Sr2CdAs2 in Cmc21, electrons by HSE06 + spin-orbit coupling → Seebeck coefficient at 900 K (doping 1e+18 per cm³) -394 μV/K, Seebeck coefficient at 900 K (doping 1e+19 per cm³) -209 μV/K, Seebeck coefficient at 900 K (doping 1e+20 per cm³) -96 μV/K
hexagonal tungsten ditelluride in #187, conduction electrons by HSE06 + spin-orbit coupling → Seebeck coefficient at 900 K (doping 1e+18 per cm³) -582 μV/K, Seebeck coefficient at 900 K (doping 1e+19 per cm³) -518 μV/K, Seebeck coefficient at 900 K (doping 1e+20 per cm³) -324 μV/K, Seebeck coefficient at 900 K (doping 1e+21 per cm³) -141 μV/K